First-principles data

DFT-r2SCAN gives chalcopyrite CuBSe$_{2}$ a percent expansion of the a axis for 1% volume expansion of 0.33 and a percentage change in lattice constant c for a volume change of 1% of 0.34.